{"formula": "4H-carborundum", "case": "Al-O pair (Al_{Si}–O_{i}), 4H polytype, charge 0, Cs symmetry, local vibrational mode: the 2nd highest of 2, mostly of atoms other than the defect's O", "xc": "DFT (r2SCAN)", "remark": "may lie within the host's longitudinal optical band", "isotope shift of the harmonic wavenumber (¹³C in place of ¹²C at a C 1.38 Å from the defect's O) [cm-1]": -29.4}
{"formula": "o-hafnium(IV) oxide", "sg": "Pca21, #29", "case": "C-Si pair (CO–SiHf), charge +4, at a 4-fold site of O, C1 symmetry, local vibrational mode: the 3rd highest of 5", "xc": "DFT (r2SCAN)", "remark": "its lab check passed, but had no case like this", "isotope shift of the harmonic wavenumber (³⁰Si in place of ²⁸Si at the defect's Si) [cm-1]": -10.1, "isotope shift of the harmonic wavenumber (¹⁸O in place of ¹⁶O at an O 1.66 Å from the defect's Si) [cm-1]": -14.0}
{"formula": "C-type yttrium sesquioxide", "case": "N-Si pair (NO–SiY), charge 0, C1 symmetry, local vibrational mode: the 4th highest of 4, mainly a stretch of O-Si", "xc": "DFT (r2SCAN)", "remark": "its lab check passed, but had no case like this", "isotope shift of the harmonic wavenumber (¹⁵N in place of ¹⁴N at the defect's N) [cm-1]": -1.0, "isotope shift of the harmonic wavenumber (³⁰Si in place of ²⁸Si at the defect's Si) [cm-1]": -6.1, "isotope shift of the harmonic wavenumber (¹⁸O in place of ¹⁶O at an O 1.73 Å from the defect's Si) [cm-1]": -12.1}
{"formula": "zinc-blende SiGe", "sg": "F-43m", "case": "C on Si's site next to a vacancy of Si, an ordered alloy, charge -1, Cs symmetry, local vibrational mode: the highest of 3", "xc": "DFT (r2SCAN)", "remark": "the ground state's spin is unsure; a nearby empty level may soften the modes too much; the cell may be too small", "isotope shift of the harmonic wavenumber (¹³C in place of ¹²C at the defect's C) [cm-1]": -19.0}
{"formula": "2H-MoS2", "sg": "P63/mmc", "case": "O on S's site next to interstitial H, 2H polytype, at the measured lattice, charge 0, Cs symmetry, local vibrational mode: the highest of 4, mainly a stretch of O-H", "xc": "DFT (r2SCAN)", "isotope shift of the harmonic wavenumber (D in place of the defect's H) [cm-1]": -963.9, "harmonic H/D wavenumber ratio (D in place of the defect's H)": 1.373, "isotope shift of the harmonic wavenumber (¹⁸O in place of ¹⁶O at the defect's O) [cm-1]": -11.6}
{"formula": "germanium", "case": "Si-O pair (Si_{Ge}–O_{i}), at the measured lattice, charge 0, Cs symmetry, local vibrational mode: the highest of 4, shared by the defect's O and Si", "xc": "DFT (r2SCAN)", "isotope shift of the harmonic wavenumber (³⁰Si in place of ²⁸Si at the defect's Si) [cm-1]": -7.0, "isotope shift of the harmonic wavenumber (¹⁸O in place of ¹⁶O at the defect's O) [cm-1]": -45.1}
{"formula": "wurtzite ZnO", "sg": "P63mc", "case": "Cu on Zn's site next to interstitial Li, charge 0, Cs symmetry, local vibrational mode: the 3rd highest of 7", "xc": "DFT (r2SCAN)", "remark": "its lab check passed, but had no case like this", "isotope shift of the harmonic wavenumber (⁶Li in place of ⁷Li at the defect's Li) [cm-1]": 13.4, "isotope shift of the harmonic wavenumber (¹⁸O in place of ¹⁶O at an O 2.13 Å from the defect's Li) [cm-1]": -15.0}
{"formula": "CuAu-I ordered InGaAs2", "sg": "P-4m2, #115", "case": "Sn-H pair (Sn_{In}–H_{i}), In and Ga in alternate (001) planes (the real alloy is mostly random), charge 0, Cs symmetry, local vibrational mode: the highest of 3, mainly a stretch of Sn-H", "xc": "DFT (r2SCAN)", "isotope shift of the harmonic wavenumber (D in place of the defect's H) [cm-1]": -417.3, "harmonic H/D wavenumber ratio (D in place of the defect's H)": 1.410}
{"formula": "bixbyite diindium trioxide", "sg": "Ia-3, #206", "case": "In-site Be (BeIn), charge -1, C1 symmetry, local vibrational mode: the 2nd highest of 3 found about its light atoms", "xc": "DFT (r2SCAN)", "remark": "its lab check passed, but had no case like this", "isotope shift of the harmonic wavenumber (¹⁸O in place of ¹⁶O at an O 1.62 Å from the defect's Be) [cm-1]": -6.2}
{"formula": "zinc-blende InP", "sg": "F-43m", "case": "N on P's site next to interstitial H, charge +1, C3v symmetry, local vibrational mode: the highest of 4, mainly a stretch of N-H", "xc": "DFT (r2SCAN)", "isotope shift of the harmonic wavenumber (D in place of the defect's H) [cm-1]": -900.2, "harmonic H/D wavenumber ratio (D in place of the defect's H)": 1.370, "isotope shift of the harmonic wavenumber (¹⁵N in place of ¹⁴N at the defect's N) [cm-1]": -7.1}
{"formula": "gallium mononitride", "case": "Sc-N pair (Sc_{Ga}–N_{i}), charge 0, C1 but nearly Cs symmetry, local vibrational mode: the 2nd highest of 3, an asymmetric Ga-N-Sc stretch", "xc": "DFT (r2SCAN)", "isotope shift of the harmonic wavenumber (¹⁵N in place of ¹⁴N at the defect's N) [cm-1]": -17.1, "isotope shift of the harmonic wavenumber (¹⁵N in place of ¹⁴N at an N 1.34 Å from the defect's N) [cm-1]": -4.2}
{"formula": "2H-tungsten(IV) selenide", "case": "Cl-H pair (Cl_{Se}–H_{i}), 2H polytype, at the measured lattice, charge -1, Cs symmetry, local vibrational mode: the 2nd highest of 3", "xc": "DFT (r2SCAN)", "isotope shift of the harmonic wavenumber (D in place of the defect's H) [cm-1]": -371.2, "harmonic H/D wavenumber ratio (D in place of the defect's H)": 1.408}